First-principles data

Ba3Pd7In2 (100) (space group C2/m, monoclinic), 9.4 Å film | DFT-PBEsol | surface energy γ 1.0 J/m²
low-temperature orthorhombic NaCN (space group Pmmn), (001) surface, 19.4 Å film | DFT-PBEsol | surface energy γ 0.5 J/m²